1. C14H11BrClNO in P-1, no. 2: HSE06 hybrid DFT computed least direct gap 2.92 eV, computed band gap with spin-orbit coupling 2.92 eV
2. Se4TaW in Pm, no. 6: HSE06 hybrid DFT computed least direct gap 0.68 eV
3. Dy2Na3S6Sm in C2/m, no. 12: HSE06 hybrid DFT (remark: 4f levels left out) computed least direct gap 3.52 eV
4. C3H14FInN2O6P2 in P-1, no. 2: HSE06 hybrid DFT computed least direct gap 6.91 eV, computed band gap with spin-orbit coupling 6.89 eV
5. H3KSn in P21/m, no. 11: HSE06 hybrid DFT computed least direct gap 2.66 eV, computed band gap with spin-orbit coupling 2.60 eV, computed least direct gap with spin-orbit coupling 2.65 eV
6. AlCr4CuS8 in F-43m, no. 216: HSE06 hybrid DFT computed least direct gap 2.12 eV
7. Br4NaPa in C2/m, no. 12: HSE06 hybrid DFT computed least direct gap 1.10 eV
8. CrMnO8P2 in P1, no. 1: HSE06 hybrid DFT computed least direct gap 2.77 eV
9. TlSc(CO3)2 in C2/c: HSE06 hybrid DFT computed least direct gap 5.53 eV, computed band gap with spin-orbit coupling 5.24 eV, computed least direct gap with spin-orbit coupling 5.51 eV
10. BiCuO2 in P63/mmc, no. 194: HSE06 hybrid DFT computed least direct gap 2.64 eV, computed band gap with spin-orbit coupling 1.06 eV, computed least direct gap with spin-orbit coupling 2.37 eV
11. BeI4Zn in I222, no. 23: HSE06 hybrid DFT computed least direct gap 4.49 eV, computed band gap with spin-orbit coupling 3.69 eV, computed least direct gap with spin-orbit coupling 4.10 eV
12. MnCl2·2H2O in C2/m, no. 12: HSE06 hybrid DFT computed least direct gap 5.37 eV
13. Se4Ti2Zn in Fd-3m, no. 227: HSE06 hybrid DFT computed least direct gap 0.95 eV
14. CaMoO6Y2 in P1, no. 1: HSE06 hybrid DFT computed least direct gap 2.03 eV
15. vanadium triiodide (VI3) in C2/c, no. 15: HSE06 hybrid DFT computed least direct gap 1.71 eV, computed band gap with spin-orbit coupling 1.45 eV [experiment: VI3 (phase not stated): band gap = 0.7 eV]
16. CrMgMn5O24P6 in P1, no. 1: HSE06 hybrid DFT computed least direct gap 2.53 eV